First-principles data

DFT-PBEsol run on YScAlN3 [P3m1] finished: elastic stiffness coefficient c33 = 428.4 GPa, elastic stiffness coefficient c44 = 124.4 GPa, Hill-averaged Poisson ratio = 0.249, longitudinal wave speed cL in a polycrystal = 8.560 km/s, polycrystalline transverse sound velocity = 4.951 km/s, Debye temperature from elastic constants = 730.5 K
DFT-PBEsol run on CuIn2 [P-3m1] finished: elastic stiffness coefficient c33 = 132.0 GPa, elastic stiffness coefficient c44 = 22.97 GPa, Hill-averaged Poisson ratio = 0.379, longitudinal wave speed cL in a polycrystal = 3.234 km/s, polycrystalline transverse sound velocity = 1.426 km/s, Debye temperature from elastic constants = 176.5 K